DFT results

Q: What does r2SCAN+rVV10 give for titanium-doped Hf0.5Zr0.5O2, orthorhombic, space group Pbcn (No. 60), 12.5% cation-site doping (stress-free, one quasi-random Hf14Zr14Ti4O64 cell)?
A: The effective coordination number of O is 2.8 and the mean bond distance of O to its bonded neighbours is 2.066 Å.

Task: estimate the r2SCAN+rVV10 result for antipolar orthorhombic (Pbca) Hf0.5Zr0.5O2 with Mo on 12.5% of the cation sites and compensating vacancies on 6.25% of the cation sites (stress-free, one quasi-random Zr14Hf12Mo4O64 cell).
Answer: effective coordination number of O 3.0 and mean bond distance of O to its bonded neighbours 2.088 Å

Task: estimate the r2SCAN+rVV10 result for monoclinic P21/c Hf0.5Zr0.5O2 with 3.12% cation-site Mg doping and 1.56% of O sites vacant for charge compensation (clamped to the polar phase's (001) plane at -2% biaxial strain, in its own lowest orientation, one quasi-random Zr16Hf15MgO63 cell).
Answer: effective coordination number of O 3.4 and mean bond distance of O to its bonded neighbours 2.112 Å

Q: What does r2SCAN+rVV10 give for gadolinium–titanium co-doped tetragonal HfO2 (P42/nmc), on 12.5% and 6.25% of cation sites respectively, with 3.12% of O sites vacant as compensation (stress-free, one quasi-random Hf26Gd4Ti2O62 cell) (remark: the tetragonal cell is distorted, and is tetragonal only on average; nearer to cubic than to tetragonal)?
A: The effective coordination number of O is 3.4 and the mean bond distance of O to its bonded neighbours is 2.136 Å.

Task: estimate the r2SCAN+rVV10 result for tetragonal (P42/nmc) Hf0.5Zr0.5O2 with Cr on 12.5% of the cation sites and compensating vacancies on 3.12% of the O sites (stress-free, one quasi-random Hf14Zr14Cr4O62 cell) (remark: the tetragonal cell is distorted, and is tetragonal only on average).
Answer: effective coordination number of O 3.3 and mean bond distance of O to its bonded neighbours 2.118 Å

Task: estimate the r2SCAN+rVV10 result for monoclinic P21/c Hf0.5Zr0.5O2 with 6.25% cation-site Ga doping and 1.56% of O sites vacant for charge compensation (clamped to the polar phase's (001) plane at +1% biaxial strain, in its own lowest orientation, one quasi-random Hf15Zr15Ga2O63 cell).
Answer: effective coordination number of O 3.4 and mean bond distance of O to its bonded neighbours 2.114 Å

Q: What does r2SCAN+rVV10 give for antipolar orthorhombic (Pbca) Hf0.5Zr0.5O2 doped with 6.25 cat.% Mg, charge-compensated by oxygen vacancies on 3.12% of the O sites (stress-free, one quasi-random Hf15Zr15Mg2O62 cell)?
A: The effective coordination number of O is 3.4 and the mean bond distance of O to its bonded neighbours is 2.133 Å.

Task: estimate the r2SCAN+rVV10 result for tetragonal (P42/nmc) Hf0.5Zr0.5O2 with Y on 6.25% of the cation sites and compensating vacancies on 1.56% of the O sites (clamped to the polar phase's (111) plane at +1% biaxial strain, in its own lowest orientation, one quasi-random Hf15Zr15Y2O63 cell) (remark: the tetragonal cell is distorted, and is tetragonal only on average).
Answer: effective coordination number of O 3.4 and mean bond distance of O to its bonded neighbours 2.150 Å

Task: estimate the r2SCAN+rVV10 result for monoclinic (P21/c) HfO2 with Sc on 6.25% of the cation sites and Nb on 6.25% of the cation sites (stress-free, one quasi-random Hf28Sc2Nb2O64 cell).
Answer: effective coordination number of O 3.4 and mean bond distance of O to its bonded neighbours 2.120 Å

Task: estimate the r2SCAN+rVV10 result for antipolar orthorhombic (Pbca) Hf0.5Zr0.5O2 doped with 18.8 cat.% Sb, charge-compensated by oxygen vacancies on 4.69% of the O sites (stress-free, one quasi-random Hf13Zr13Sb6O61 cell) (remark: the antipolar phase is strongly distorted).
Answer: effective coordination number of O 3.3 and mean bond distance of O to its bonded neighbours 2.133 Å

Q: What does r2SCAN+rVV10 give for tetragonal P42/nmc ZrO2 with La and Nb substituting 3.12% and 3.12% of the cations, respectively (stress-free, one quasi-random Zr30LaNbO64 cell)?
A: The effective coordination number of O is 3.2 and the mean bond distance of O to its bonded neighbours is 2.149 Å.

Q: What does r2SCAN+rVV10 give for cation–anion co-doped tetragonal Hf0.5Zr0.5O2 (P42/nmc) with Sc on 6.25% of cation sites and F on 3.12% of anion sites (stress-free, one quasi-random Hf15Zr15Sc2O62F2 cell)?
A: The effective coordination number of O is 3.3, the mean bond distance of O to its bonded neighbours is 2.140 Å, the effective coordination number of F is 2.4 and the mean bond distance of F to its bonded neighbours is 2.162 Å.